First-principles data

Task: estimate the HSE06 hybrid DFT result for Al on Si's site next to Sc on Si's site in 4H-SiC in P63mc (in its lowest form at each charge) (remark: the spin is unsure; not checked against measurements).
Answer: lowest eigenvalue of the elastic dipole tensor in charge state 0 (positive for lattice expansion) 11.9 eV, P2 (q = 0), elastic dipole tensor eigenvalue with P1 ≤ P2 ≤ P3 (positive for expansion) 20.8 eV and highest principal component of the elastic dipole tensor, P_max (charge state 0, positive for expansion of the host) 20.9 eV

Q: What does rev-vdW-DF2 give for outward diffusion of H at the TiN(100) surface (the most weakly bound atom of an adsorbed layer of 9.8 H atoms/nm² (7 per cell), with the others left on the surface, from its most stable site up to 2.15 Å deep to that on the surface) (remark: not checked against measurements; metastable, as a structure with two adatoms bonded lies lower; the saddle leads to a state with another adatom moved; not the effective barrier, as the route passes a lower minimum that would trap the atom)?
A: The transition-state energy relative to the initial state, excluding zero-point energy is 0.76 eV.